DFT results

La2PdGa7 (space group P4mm), (112) surface
functional: RPBE
energy of hydrogen adsorption with the revised Perdew–Burke–Ernzerhof (RPBE) functional: -0.07 eV
energy of sulfur adsorption with the revised Perdew–Burke–Ernzerhof (RPBE) functional: -1.57 eV
DFT-RPBE ΔΔE_ads(H − S): 1.50 eV

bismuth rhodium selenide (BiRhSe) (space group P2₁3, No. 198), (100)-oriented surface
functional: RPBE
energy of hydrogen adsorption with the revised Perdew–Burke–Ernzerhof (RPBE) functional: 0.01 eV

Pd-Cu-Au compound Pd₈CuAu₂ (space group C2/m, No. 12), (511̄)-oriented surface
functional: RPBE
energy of hydrogen adsorption with the revised Perdew–Burke–Ernzerhof (RPBE) functional: -0.46 eV
energy of sulfur adsorption with the revised Perdew–Burke–Ernzerhof (RPBE) functional: -1.382 eV
DFT-RPBE ΔΔE_ads(H − S): 0.92 eV

Er-Ni-In compound Er₂Ni₃In₅ (space group Cmc2₁, No. 36), (010)-oriented surface
functional: RPBE
energy of hydrogen adsorption with the revised Perdew–Burke–Ernzerhof (RPBE) functional: -0.01 eV